DFT results

We ran DFT-PBEsol on CaZrIr (P4/nmm) and found that its ΔHf is -0.52 eV/atom. We ran MACE-MPA-0 (machine-learned potential) on LaIrSiP (P4/nmm, No. 129) and found that its ΔHf is -1.19 eV/atom. When RbH (R3m, No. 160) is calculated with DFT-PBEsol, the static dielectric constant is 7.9. We ran HSEsol on VSn3O8 (Immm) and found that its volume is 11.2 A^3/atom. When Ga8TeSe7 (P3m1, No. 156) is calculated with r2SCAN+D3(BJ), the ΔHf is -0.63 eV/atom. When MgAu2S4 (I41/a, No. 88) is calculated with DFT (LDA), the calculated Eg^dir is 0.873 eV. When SrCaLa2Au (P4/mmm, No. 123) is calculated with vdW-DF-cx, the N(E) within ~0.2 eV of EF is 1.528 states/eV per atom. We ran DFT-PBEsol on Fr2AgGaF6 (Fm-3m) (-1.5% biaxial strain in the (111) plane) (remark: without LO-TO splitting) and found that its top zone-centre optical mode is 488 cm⁻¹. When Si6CSn2Ge3 (C2, No. 5) is calculated with hybrid DFT (HSE06), the harmonic mean of the directional hole effective masses is 0.188 m_0 and the enthalpy of mixing ΔH_mix from the C2 end members Si6CGe5 and Si6CSn5 is 15.64 meV per atom. We ran DFT (r2SCAN) on Mg3ZnO4 (C2/m) and found that its distance from magnesium to the closest atom in its first coordination shell is 2.091 Å and its distance from Mg to its farthest first-shell neighbor is 2.107 Å. We ran r2SCAN+D3(BJ)-ATM on ZrSnSSe3 (P3m1) (at 1 GPa) and found that its volume is 24.6 A^3/atom. We ran PET-OMat-S (machine-learned potential) on AuAl (P213, No. 198) and found that its volume is 17.1 A^3/atom.